Simulation summary

We ran DFT (LDA) on HfZrTiSiO8 (space group I-4m2) (remark: doubtful: it includes the strain energy of another functional's geometry) and found that its energy of mixing ΔE_mix (reference states: Zr2TiSiO8 and Hf2TiSiO8, both in space group I-4m2) is -2.021 meV/atom.